DFT results

| crystal | symmetry | case | theory | remark | result | measured |
|---|---|---|---|---|---|---|
| 4H-silicon carbide | - | Si-site Pd, lowest-energy structure taken separately for each charge | DD-r2SCAN | not checked against measurements | transition level above valence band (0/-1) 1.68 eV; pressure coefficient of the transition level's height above the valence band (0/-1) 7 meV/GPa; pressure coefficient of the transition level's depth below the conduction band (0/-1) -4 meV/GPa | - |
| C on Te's site in free-standing monolayer 2H-MoTe2 | - | - | DFT-HSE06 | such values missed their lab check | transition level above valence band (+1/0) -0.14 eV; transition level below conduction band (+1/0) 1.71 eV; transition level relative to the vacuum level (+1/0) -5.35 eV; transition level above valence band (0/-1) 1.15 eV; transition level below conduction band (0/-1) 0.42 eV; transition level relative to the vacuum level (0/-1) -4.07 eV | - |
| α-aluminum fluoride | - | Ti interstitial | DFT-HSE06 | a lower state may be missing; less sure for a partly filled d or f shell; the host's gap may be too narrow; this method missed its lab check | transition level above valence band (+3/+2) 3.60 eV; transition level below conduction band (+3/+2) 6.94 eV; transition level above valence band (+2/+1) 7.93 eV; transition level below conduction band (+2/+1) 2.60 eV; transition level above valence band (+1/0) 8.24 eV; transition level below conduction band (+1/0) 2.30 eV | - |
| an adatom of Ni on free-standing monolayer GaS | - | - | rev-vdW-DF2 | the same atoms are lower as another defect; such values missed their lab check | transition level above valence band (0/-1) 2.59 eV; transition level below conduction band (0/-1) -0.16 eV; transition level relative to the vacuum level (0/-1) -3.86 eV | - |
| wurtzite BeO | P63mc | Cl on O's site | DD-RSH-CAM | the host's gap may be too wide; this method missed its lab check | transition level above valence band (+1/-1) 9.81 eV; transition level below conduction band (+1/-1) 1.86 eV | - |
| cubic indium oxide | - | In-site Bi, Wyckoff 24d, CN = 6 (O), d_avg = 2.19 Å | DD-RSH-CAM | spin-orbit coupling matters here, and is left out; the host's gap may be too wide | transition level above valence band (+2/0) 2.57 eV; transition level below conduction band (+2/0) 1.11 eV | - |
| diamond cubic Si | Fd-3m | Ag on Si's site, in its lowest form at each charge | DFT-HSE06 | the spin is unsure | transition level above valence band (+1/0) 0.30 eV; pressure coefficient of the transition level's height above the valence band (+1/0) 0 meV/GPa; pressure coefficient of the transition level's depth below the conduction band (+1/0) -17 meV/GPa | Si (Fd-3m): defect level above the valence band = 0.38 eV (for Ag, donor, substitutional, activation energy) |
| rutile SnO2 | P42/mnm | Ca on Sn's site | DFT-HSE06 | a charge may not be stable; the host's gap may be too narrow | transition level above valence band (0/-1) 0.86 eV; transition level below conduction band (0/-1) 2.00 eV; transition level above valence band (-1/-2) 1.09 eV; transition level below conduction band (-1/-2) 1.77 eV | - |
| gallium aluminum nitride GaAl7N8 | Cm, monoclinic | Ga-site Bi, alloy with an ordered atomic arrangement | DD-RSH-CAM | spin-orbit coupling matters here, and is left out; a charge may not be stable | transition level above valence band (0/-1) 5.29 eV; transition level below conduction band (0/-1) 0.69 eV; transition level above valence band (-1/-2) 5.52 eV; transition level below conduction band (-1/-2) 0.46 eV | - |
| monoclinic zirconia | - | Zr-site Ti | G0W0 from r2SCAN + r2SCAN relaxation energies | less sure for a partly filled d or f shell; the host's gap may be too narrow; not converged with the cell's size; not checked against measurements | transition level above valence band (0/-1) 3.96 eV | - |
| C (carbon) | Fd-3m, cubic | Au at a substitutional site | DFT-HSE06 | spin-orbit coupling matters here, and is left out; less sure for a partly filled d or f shell; the host's gap may be too narrow | transition level above valence band (-1/-2) 4.60 eV; transition level below conduction band (-1/-2) 0.69 eV | - |
| yttrium aluminum garnet (YAG) | - | P interstitial | DD-RSH-CAM | a lower state may be missing; an unsure finite-size correction; the host's gap may be too wide; this method missed its lab check | transition level above valence band (+5/+3) 3.57 eV; transition level below conduction band (+5/+3) 4.52 eV | - |
| alpha-alumina | R-3c, rhombohedral | O-site P, net magnetization 1 μB (q = +2), 0 μB (q = +1), metastable geometry for q = +1 | DFT-r2SCAN | one charge is never the lowest (negative U); this method missed its lab check | transition level above valence band (+2/+1) 2.05 eV; transition level below conduction band (+2/+1) 5.10 eV | - |
| Dy2O3 (dysprosium oxide) | Ia-3, cubic | Dy-site W, at the 8a Wyckoff position with 6 O nearest neighbours, average distance 2.28 Å | DD-RSH-CAM | spin-orbit coupling matters here, and is left out; less sure for a partly filled d or f shell; the host's gap may be too wide | transition level above valence band (+3/+2) 3.47 eV; transition level below conduction band (+3/+2) 3.27 eV; transition level above valence band (+2/+1) 4.33 eV; transition level below conduction band (+2/+1) 2.41 eV; transition level above valence band (+1/0) 4.97 eV; transition level below conduction band (+1/0) 1.77 eV | - |
| low quartz (silica) | - | Cu interstitial, net magnetization 1 μB (q = +2), 0 μB (q = +1), metastable geometry for q = +1 | DFT-r2SCAN | this method missed its lab check | transition level above valence band (+2/+1) 0.59 eV; transition level below conduction band (+2/+1) 6.01 eV | - |
| B4C (boron carbide) | Cm, monoclinic | Ti interstitial | DFT-HSE06 | a lower state may be missing; less sure for a partly filled d or f shell; the host's gap may be too narrow; this method missed its lab check | transition level above valence band (+3/+2) 0.48 eV; transition level below conduction band (+3/+2) 3.32 eV; transition level above valence band (+2/+1) 1.28 eV; transition level below conduction band (+2/+1) 2.51 eV; transition level above valence band (+1/0) 1.94 eV; transition level below conduction band (+1/0) 1.86 eV | - |
| HfO2 | Pca21 | Mg on Hf's site next to N on O's site, in its lowest form at each charge | DFT-r2SCAN | not checked against measurements | transition level above valence band (+3/+2) 0.48 eV; pressure coefficient of the transition level's height above the valence band (+3/+2) -22 meV/GPa; pressure coefficient of the transition level's depth below the conduction band (+3/+2) 33 meV/GPa | - |
| W_Se–V_Se complex with both defects in the same Se plane of free-standing monolayer 2H-WSe2 | - | - | r2SCAN+rVV10 | such values missed their lab check | transition level above valence band (0/-1) 1.41 eV; transition level below conduction band (0/-1) 0.29 eV; transition level relative to the vacuum level (0/-1) -3.93 eV | - |
| Ga on W's site in free-standing monolayer 2H-WS2 | - | - | r2SCAN+rVV10 | such values missed their lab check | transition level above valence band (+1/0) -0.03 eV; transition level below conduction band (+1/0) 2.01 eV; transition level relative to the vacuum level (+1/0) -5.98 eV; transition level above valence band (0/-1) 1.16 eV; transition level below conduction band (0/-1) 0.81 eV; transition level relative to the vacuum level (0/-1) -4.79 eV | - |
| single oxygen atom adsorbed on a suspended BiOCl monolayer | - | - | dielectric-dependent range-separated hybrid r2SCAN | the same atoms are lower as another defect; a charge between them is left out, and may be lower; such values missed their lab check | transition level above valence band (+2/0) 1.55 eV; transition level below conduction band (+2/0) 3.38 eV; transition level relative to the vacuum level (+2/0) -7.26 eV | - |
| alpha-Si3N4 | P31c | Rh on Si's site, on the 6c site with 4 N neighbours at a mean 1.74 Å | DFT-HSE06 | less sure for a partly filled d or f shell; the host's gap may be too narrow | transition level above valence band (+1/0) 1.55 eV; transition level below conduction band (+1/0) 4.58 eV; transition level above valence band (0/-1) 2.62 eV; transition level below conduction band (0/-1) 3.51 eV; transition level above valence band (-1/-2) 3.90 eV; transition level below conduction band (-1/-2) 2.23 eV | - |
| scandium aluminum nitride ScAl7N8 | Cm, monoclinic | B interstitial, alloy with an ordered atomic arrangement | DD-RSH-CAM | a lower state may be missing; a charge may not be stable; this method missed its lab check | transition level above valence band (+1/0) 4.92 eV; transition level below conduction band (+1/0) 1.09 eV; transition level above valence band (0/-1) 4.92 eV; transition level below conduction band (0/-1) 1.09 eV; transition level above valence band (-1/-2) 5.12 eV; transition level below conduction band (-1/-2) 0.89 eV | - |
| niobium atom replacing zirconium in a free-standing 1T-ZrSe2 monolayer | - | - | rev-vdW-DF2 | depends on the cell's size; such values missed their lab check | transition level above valence band (-1/-2) 0.76 eV; transition level below conduction band (-1/-2) -0.31 eV; transition level relative to the vacuum level (-1/-2) -5.00 eV | - |
| Se vacancy in free-standing puckered monolayer GeSe | - | - | rev-vdW-DF2 | an unsure charge correction; its spin or shape changed in this method; such values missed their lab check | transition level above valence band (+2/+1) -0.45 eV; transition level below conduction band (+2/+1) 1.64 eV; transition level relative to the vacuum level (+2/+1) -5.16 eV | - |